Simulation summary

Crystal  System  Theory  Remark  A_iso(121Sb) of the atom with the highest spin population, q = +1 [MHz]
undercoordinated Si site (one dangling bond, three bonds to C) occupied by Sb instead of Si near the interface of SiO2 on {0001}-oriented 4H-SiC  0.8 Å into the 4H-SiC from interface 1, the Si face, (0001), of 4H-SiC against SiO2  HSE06 hybrid DFT  one site in one model; this method missed its lab check  3452.5